Computed values

Formula & Space group & Theory & Remark & Total magnetic moment per atom [μ_B/atom] \\
\hline
LuY2Ni & Pnma, #62 & DFT-r2SCAN & - & 0.14 \\
Hf2Si2SbAs & Pmma, #51 & DFT-r2SCAN & - & 0.00 \\
AgHg2BSe4 & I-4, #82 & r2SCANh & - & 0.00 \\
Y2HgTe4 & Fd-3m, #227 & r2SCAN+rVV10 & - & 0.00 \\
MgCd3Te4 & P-43m & r2SCAN+rVV10 & - & 0.00 \\
Ca2ZnMnO5 & Ima2, #46 & SCAN & - & 0.00 \\
Ni2Cu2Zn3Sn & P63/mmc & DFT-HSE06 & - & 0.00 \\
Ru3SeS5 & P21 & DFT-r2SCAN & - & 0.00 \\
La2Ir2O7 & Cmc21 & DFT-r2SCAN & the magnetic order is undecided & 0.14 \\
CaMgNiH4 & P2_13, #198 & DFT-r2SCAN & - & 0.00 \\
Ba3Hg(PF6)8 & Amm2 & DFT-r2SCAN & - & 0.00 \\
Ba6IrO8 & Fm-3m, #225 & DFT-r2SCAN & - & 0.00 \\
NaTi5O10 & P2/m, #10 & DFT-r2SCAN & the magnetic order is undecided & 0.00 \\
NaNiVO4 & P4_122, #91 & DFT-r2SCAN & - & 0.00 \\
Ta3FeCo8 & C2/m, #12 & DFT-r2SCAN & - & 0.54 \\
V4SiC3 & P63/mmc & DFT-r2SCAN & - & 0.00 \\
V17S32 & C2/m, #12 & DFT-PBEsol & the magnetic order is undecided & 0.03 \\
WReCo2P2 & Pmn2_1, #31 & DFT-r2SCAN & - & 0.18 \\
Tl6SiCS7 & R3 & r2SCAN+rVV10 & - & 0.00 \\
PbTcO3 & P31c, #159 & DFT-r2SCAN & - & 0.00 \\
TcIn15Al16Sb31Se & Cm & r2SCAN+rVV10 & - & 0.00 \\
ordered CdSe0.75S0.25 & P-43m, #215 & DFT-r2SCAN & - & 0.00 \\
Mo2N & P6_3/mmc, #194 & DFT-r2SCAN & - & 0.00 \\
KSrCa3Co8GaGe7 & P4/nmm, #129 & r2SCAN+rVV10 & the magnetic order is undecided & 0.00 \\